Calculated properties

crystal	system	functional	remark	reaction energy of formation from gaseous NH3 and gaseous H2 [eV]	change in adsorption energy relative to the clean surface (positive = weaker binding) [eV]
NH2NH* on CH2CHCH2-precovered Rh(111), 3.0 CH2CHCH2 nm⁻²	1.01 nm² of surface per periodic cell	r2SCAN+rVV10//rev-vdW-DF2	the same calculation in rev-vdW-DF2 missed its lab check on clean surfaces; the slab's lower magnetic state isn't used	0.87	0.45